- Hg4SSe3 in Cm, monoclinic: r2SCAN theoretical bandgap energy 0.0 eV
- Pb2AlTaO6 in R-3: AM05 average electron effective mass 0.26 m₀
- LiTaIrAl intermetallic in F-43m, cubic: vdW-DF-cx cell volume per atom 14 Å^3/atom
- Sc8CuRuRh2 intermetallic in I4/mmm, tetragonal: PET-MAD-S 1.6 (machine-learned potential) cell volume per atom 19 Å^3/atom